With r2SCAN+rVV10, we obtain for Rb4PtP2 in R-3m a mean Rb Bader volume of 31.8 Å^3, a mean Pt Bader volume of 35.3 Å^3 and a mean P Bader volume of 44.0 Å^3.

With r²SCAN, we obtain for orthorhombic Al8Ir2Mn in Immm, #71 a mean Mn Bader volume of 18.0 Å^3, a mean Ir Bader volume of 37.7 Å^3 and a mean Al Bader volume of 8.7 Å^3.

Calculations on monoclinic ScAuTe2 in P2_1/c, #14 with r2SCAN+rVV10 yield a mean Au Bader volume of 24.0 Å^3, a mean Sc Bader volume of 11.5 Å^3 and a mean Te Bader volume of 39.0 Å^3.

Calculations on triclinic TiNa3CsO4 in P-1, #2 with r²SCAN yield a mean Cs Bader volume of 32.8 Å^3, a mean Na Bader volume of 9.1 Å^3, a mean Ti Bader volume of 8.4 Å^3 and a mean O Bader volume of 20.0 Å^3.

Calculations on monoclinic PtNiSc2As2 in Pm, #6 with r²SCAN yield a mean Sc Bader volume of 10.7 Å^3, a mean Ni Bader volume of 15.3 Å^3, a mean Pt Bader volume of 23.4 Å^3 and a mean As Bader volume of 23.1 Å^3.

With r²SCAN, we obtain for monoclinic Sn3InLa3 in C2/m, #12 a mean La Bader volume of 26.4 Å^3, a mean In Bader volume of 28.6 Å^3 and a mean Sn Bader volume of 35.9 Å^3.

Calculations on orthorhombic Sc5Se4S in Immm, #71 with r²SCAN yield a mean Sc Bader volume of 11.4 Å^3, a mean Se Bader volume of 28.8 Å^3 and a mean S Bader volume of 25.8 Å^3.

With r²SCAN, we obtain for cubic ZnIrRuNb in F-43m, #216 a mean Nb Bader volume of 11.9 Å^3, a mean Ru Bader volume of 16.6 Å^3, a mean Ir Bader volume of 19.6 Å^3 and a mean Zn Bader volume of 10.7 Å^3.

With r²SCAN, we obtain for orthorhombic Pt3Y2Si2 in Pbam, #55 a mean Y Bader volume of 14.0 Å^3, a mean Pt Bader volume of 23.3 Å^3 and a mean Si Bader volume of 12.9 Å^3.

Calculations on rhombohedral U3ThCs2O12 in R-3m, #166 with r²SCAN yield a mean Cs Bader volume of 42.5 Å^3, a mean Th Bader volume of 18.4 Å^3, a mean U Bader volume of 14.3 Å^3 and a mean O Bader volume of 17.6 Å^3.

Calculations on orthorhombic PtPdMo in Pmmm, #47 with r²SCAN yield a mean Mo Bader volume of 13.1 Å^3, a mean Pd Bader volume of 14.8 Å^3 and a mean Pt Bader volume of 16.9 Å^3.

Calculations on HfFeCoB2 in I-4m2 with r²SCAN yield a mean Hf Bader volume of 11.5 Å^3, a mean Fe Bader volume of 10.1 Å^3, a mean Co Bader volume of 10.8 Å^3 and a mean B Bader volume of 9.6 Å^3.

With r2SCAN+rVV10, we obtain for monoclinic C11H13FO4 in C2, #5 a mean C Bader volume of 8.7 Å^3, a mean H Bader volume of 5.3 Å^3, a mean O Bader volume of 15.2 Å^3 and a mean F Bader volume of 14.8 Å^3.

Calculations on fcc Kr in Fm-3m with r2SCAN+rVV10 yield a mean Kr Bader volume of 42.1 Å^3.

With r²SCAN, we obtain for orthorhombic Ni5MgB2 in Immm, #71 a mean Mg Bader volume of 5.7 Å^3, a mean Ni Bader volume of 12.1 Å^3 and a mean B Bader volume of 8.4 Å^3.

Calculations on monoclinic Au2Cu5Pd5 in C2/m, #12 with r²SCAN yield a mean Pd Bader volume of 15.4 Å^3, a mean Cu Bader volume of 11.2 Å^3 and a mean Au Bader volume of 17.6 Å^3.

Calculations on La4ScPd15 in P4/mmm with r²SCAN yield a mean La Bader volume of 18.0 Å^3, a mean Sc Bader volume of 10.2 Å^3 and a mean Pd Bader volume of 18.5 Å^3.

With r2SCAN+U, we obtain for monoclinic SnNpK2Cl8 in P2/m, #10 a mean K Bader volume of 21.9 Å^3, a mean Np Bader volume of 18.6 Å^3, a mean Sn Bader volume of 24.0 Å^3 and a mean Cl Bader volume of 37.0 Å^3.

Calculations on triclinic Ag4TlF7 in P-1, #2 with r²SCAN yield a mean Tl Bader volume of 14.9 Å^3, a mean Ag Bader volume of 18.8 Å^3 and a mean F Bader volume of 13.5 Å^3.

With r²SCAN, we obtain for orthorhombic Ir3Co in Imm2, #44 a mean Co Bader volume of 9.6 Å^3 and a mean Ir Bader volume of 14.9 Å^3.

With r2SCAN+rVV10, we obtain for orthorhombic NOF in P2_12_12_1, #19 a mean N Bader volume of 10.5 Å^3, a mean O Bader volume of 13.9 Å^3 and a mean F Bader volume of 15.7 Å^3.

With r²SCAN, we obtain for AgAu4Sn in C2/m a mean Ag Bader volume of 15.8 Å^3, a mean Au Bader volume of 19.4 Å^3 and a mean Sn Bader volume of 17.4 Å^3.

Calculations on trigonal SnVTiC in P-3m1, #164 with r²SCAN yield a mean Ti Bader volume of 9.8 Å^3, a mean V Bader volume of 9.7 Å^3, a mean Sn Bader volume of 24.4 Å^3 and a mean C Bader volume of 12.7 Å^3.

With r²SCAN, we obtain for tetragonal Rh2BaP4 in I4/mmm, #139 a mean Ba Bader volume of 24.4 Å^3, a mean Rh Bader volume of 19.0 Å^3 and a mean P Bader volume of 17.5 Å^3.